Relaxed structures from a DFT study of the aqueous equilibrium [Au(C2HO4)(H2O)] ⇌ [Au(C2O4)(H2O)]⁻ + H⁺; ligand, in any protonation state: oxalate

They can include metastable forms and fragments. Learned potentials proposed many of the starting structures.

A dissolved species (1 Au, 2 C, 3 H and 5 O atoms, singlet), relaxed in B3LYP-D4 in a continuum of water:
11
pbc="F F F"
Au 0.799 0.181 1.454
O -1.549 -0.175 -3.338
C -1.38 -0.572 -2.209
O -2.017 -1.627 -1.723
C -0.396 0.124 -1.222
O -0.369 -0.465 -0.076
O 0.229 1.108 -1.59
O 1.948 0.731 3.1
H 1.601 1.527 3.543
H 2.869 0.941 2.859
H -1.735 -1.773 -0.796

A dissolved species (1 Au, 2 C, 3 H and 5 O atoms, singlet), relaxed in B3LYP-D4 in a continuum of water:
11
pbc="F F F"
Au 0.817 0.309 1.404
O -1.989 -0.102 -3.126
C -1.464 -0.601 -2.157
O -1.501 -1.903 -1.92
C -0.698 0.249 -1.101
O -0.224 -0.482 -0.151
O -0.614 1.459 -1.247
O 1.844 1.047 3.057
H 2.472 1.755 2.824
H 2.372 0.362 3.505
H -1.016 -2.092 -1.089

A dissolved species (1 Au, 2 C, 3 H and 5 O atoms, singlet), relaxed in B3LYP-D4 in a continuum of water:
11
pbc="F F F"
Au 1.615 -0.775 -0.255
O -1.353 -1.061 0.874
C -1.109 0.034 0.38
O -0.011 0.437 -0.153
C -2.24 1.101 0.376
O -1.899 2.231 -0.224
O -3.318 0.885 0.883
O 3.318 -1.969 -0.37
H -2.645 2.861 -0.196
H 3.532 -2.226 -1.286
H 4.111 -1.517 -0.03

A dissolved species with 12 outer waters (1 Au, 2 C, 27 H and 17 O atoms, singlet), relaxed in B3LYP-D4 in a continuum of water:
47
pbc="F F F"
Au 0.615 0.259 2.492
O -3.917 -0.598 -0.071
C -2.961 -1.113 0.484
O -2.903 -2.394 0.729
C -1.757 -0.229 0.906
O -1.104 -0.673 1.909
O -1.545 0.801 0.261
O 2.364 1.193 3.05
H 2.29 2.148 2.723
H 3.119 0.782 2.505
H -2.036 -2.742 1.138
O 2.729 0.845 -0.703
H 2.036 1.495 -0.439
H 2.227 0.166 -1.209
O -1.181 0.584 -2.511
H -1.731 -0.152 -2.885
H -1.46 0.668 -1.576
O 4.118 0.119 1.471
H 4.976 0.566 1.433
H 3.652 0.353 0.619
O 1.104 -0.884 -2.178
H 0.326 -0.289 -2.342
H 1.516 -1.005 -3.048
O -2.444 -1.665 -3.398
H -1.872 -2.249 -2.848
H -3.355 -1.785 -3.044
O 2.003 3.585 2.045
H 1.513 3.337 1.221
H 2.815 4.019 1.743
O -5.006 -1.891 -2.3
H -5.263 -2.808 -2.118
H -4.768 -1.518 -1.425
O 0.641 2.598 -0.107
H -0.085 1.991 0.145
H 0.415 2.9 -1.019
O -0.017 3.074 -2.747
H -0.678 3.763 -2.914
H -0.506 2.224 -2.831
O 2.72 0.978 5.842
H 3.45 1.568 6.081
H 2.629 1.079 4.871
O -0.589 -3.07 -1.824
H -0.876 -3.072 -0.898
H 0.082 -2.35 -1.878
O -0.785 -3.516 1.71
H -0.437 -4.217 1.136
H -0.063 -2.871 1.795
